| formula | symmetry | theory | mean electron mass [m_e] |
|---|---|---|---|
| Zn$_{2}$Si$_{2}$PSbAs$_{2}$ | No. 5 | r2SCAN | 0.21 |